Calculated properties

At the HSE06 on r2SCAN geometries level, an O atom (bonded to 2 In and 2 Ga; 2.79 Å from the defect) at an O vacancy (charge +2; the missing O was bonded to 1 In, 1 Ga and 1 Zn; nearest metals Ga at 2.3 Å, In at 2.5 Å, Zn at 2.7 Å, Ga at 2.7 Å and Ga at 3.2 Å) in am-InGaZnO₄ (remark: such values missed their lab check; a learned potential made the glass) shows a ¹⁷O quadrupole coupling constant (C_Q) of -3.46 MHz.